Computed values

1. ZnPb4S3Se2 (I4/mmm): HSE06 hybrid DFT E_form -0.5 eV/atom
2. Mg2ScTiIr2Zn2 (P-4m2): r²SCAN+SOC E_form -0.5 eV/atom
3. PtAgCu2Al6 (P3m1): DFT-LDA E_form -0.4 eV/atom
4. HfTi2S6 (C2/m): r2SCAN meta-GGA E_form -1.4 eV/atom
5. ordered Hg0.4Mg0.6Se (R3m): DFT (PBEsol) E_form -0.8 eV/atom
6. IrSi2 (Fm-3m): HSE06 hybrid DFT E_form -0.6 eV/atom
7. Ca4NiS6 (R-3c): DFT (PBEsol) E_form -1.5 eV/atom
8. LiHTe (Pmc2_1): PET-OMAD-S+D3(BJ) (machine-learned potential) E_form -0.4 eV/atom
9. MgY2Ag (P4/mmm): HSE06 hybrid DFT (remark: doubtful: it includes the strain energy of another functional's geometry) E_form -0.2 eV/atom
10. Hf2TaTe6 (C2/m): r²SCAN+rVV10 E_form -0.8 eV/atom
11. ordered In0.6Ga0.4P (C2): r2SCAN meta-GGA E_form -0.4 eV/atom
12. FeIr4Al3 (P4/mmm): MACE-MPA-0 (machine-learned potential) E_form -0.7 eV/atom
13. ordered Sc0.2Al0.8N (Imm2): N12 E_form -1.2 eV/atom
14. Nb3TiSi2Sn2 (P-6m2): HSE06 hybrid DFT E_form -0.3 eV/atom
15. RhIn2 (I4/mcm): r2SCAN meta-GGA E_form -0.4 eV/atom
16. Sc4SiPS2 (Cccm): optB88-vdW (remark: doubtful: it includes the strain energy of another functional's geometry) E_form -1.7 eV/atom